Calculations on CrPtPdNi (space group P2/m, No. 10) with LAK yield a net spin moment of 0.22 μB per atom.
With LDA, we obtain for dichromium phosphide (space group Fm-3m, No. 225) a net spin moment of 0.85 μB per atom.
Calculations on HfPdCoGa (space group F-43m, No. 216) with optB88-vdW yield a net spin moment of 0.10 μB per atom.
With TM, we obtain for SbNiF6 (space group R-3, No. 148) (at 6 GPa) a net spin moment of 0.15 μB per atom.
With PBEsol, we obtain for AgMnSe2 (space group R3m, No. 160) a net spin moment of 0.95 μB per atom.
With r²SCAN, we obtain for Ta7Co (space group Im-3m, No. 229) (with the lattice vectors of V7Co) a net spin moment of 0.03 μB per atom.
Calculations on Mn3Co3Al5Ge (space group Cmm2, No. 35) with PBEsol+SOC yield a net spin moment of 0.58 μB per atom.
Calculations on MnFe2SiGe (space group P2/m, No. 10) with PBEsol yield a net spin moment of 0.94 μB per atom.
Calculations on C8H20AsLiO4 (space group C2/c, No. 15) with mTASK yield a net spin moment of 0.06 μB per atom.
Calculations on NbFe3 (space group Pm-3m, No. 221) (with the lattice vectors of VFe3) with PBEsol yield a net spin moment of 0.58 μB per atom.
Calculations on Ba4HfSn2RuO12 (space group R-3m) with r²SCAN yield a net spin moment of 0.10 μB per atom.
With rVV10, we obtain for MnV5B8 (space group C2, No. 5) a net spin moment of 0.09 μB per atom.
Calculations on Co4PtPd2Ni3 (space group P4mm, No. 99) (at 20 GPa) with HSE06 (remark: doubtful: the run may have ended in a false, metastable or unconverged electronic or spin state) yield a net spin moment of 1.08 μB per atom.
Calculations on ZrTaNbMoS8 (space group Pmm2) with HSE06+D3(BJ) yield a net spin moment of 0.06 μB per atom.
With HSE03, we obtain for ordered Hf0.5Zr0.5IrCoIn (space group P-4m2, No. 115) (under biaxial strain of -1.6% in the (001) plane) a net spin moment of 0.26 μB per atom.
Calculations on Ba3FeSn2O9 (space group P-3m1) (-0.8% uniaxial strain along [11-20]) with HSE06 yield a net spin moment of 0.27 μB per atom.
With HSE06, we obtain for Fe5Sn2Si (space group Cmmm, No. 65) (+3% uniaxial deformation along [010], cell otherwise fixed) (remark: not the ground state; doubtful: the run may have ended in a false, metastable or unconverged electronic or spin state) a net spin moment of 1.18 μB per atom.
With PBEsol, we obtain for SrCuTeO6 (space group P312, No. 149) a net spin moment of 0.11 μB per atom.
With LDA, we obtain for Fe3TlCd2 (space group P4/mmm) a net spin moment of 1.21 μB per atom.
With r²SCAN, we obtain for Ti4Pt7Ge6 (space group Im-3m) (at 2.5 GPa) a net spin moment of 0.36 μB per atom.
With r²SCAN, we obtain for PdCo2Pt5Ni2 (space group P2/m, No. 10) (-2% [100] uniaxial strain) a net spin moment of 0.79 μB per atom.
With LDA, we obtain for CrFe3Te4 (space group P-43m, No. 215) (under biaxial strain of -3% in the (001) plane) a net spin moment of 0.84 μB per atom.
With MVS, we obtain for Co7Ni2Cu (space group P3m1, No. 156) (-3.6% [0001] uniaxial strain) a net spin moment of 1.40 μB per atom.
Calculations on Eu2AuZn2Sb3 (space group P63/mmc, No. 194) (at 0.5 GPa) with PBEsol yield a net spin moment of 1.74 μB per atom.
Calculations on HfCo7 (space group P-6m2, No. 187) with HSE06 (remark: doubtful: it relaxed to a cell whose proportions differ from the given one's by over 8%) yield a net spin moment of 1.47 μB per atom. Measurements on HfCo7 (hexagonal) find a saturation moment per atom of 0.997 μB.
With AM05, we obtain for Sc3Co2Zn (space group P4/mmm, No. 123) (FM) a net spin moment of 0.05 μB per atom.
With r²SCAN, we obtain for DyAgCu4 (space group F-43m, No. 216) (under biaxial strain of -2% in the (111) plane) a net spin moment of 0.82 μB per atom. In experiments on unstrained DyAgCu4 (AuBe5 type, F-43m), the saturation moment per atom is 1.47 μB (polycrystal, 4.2 K, extrapolated to infinite field, Faraday magnetization).
With LDA, we obtain for ScFeGe (space group I4/mmm, No. 139) (FM) a net spin moment of 0.00 μB per atom.
Calculations on InZnVF6 (space group P312, No. 149) (FM) with WC yield a net spin moment of 0.22 μB per atom.
Calculations on RuNiF6 (space group R-3) with HSE06 yield a net spin moment of 0.50 μB per atom.
Calculations on BaEuAg2Cu2Ge4 (space group C222, No. 21) (+2% uniaxial deformation along [001], cell otherwise fixed) with HSE06 yield a net spin moment of 0.70 μB per atom.
With r²SCAN, we obtain for ErCu2As2 (space group P-3m1, No. 164) a net spin moment of 0.57 μB per atom.